DFT results

Within GGA-PBEsol, a 2D sheet of SrBiO<sub>2</sub>F is found to have a calculated E<sub>g</sub> of 1.41 eV.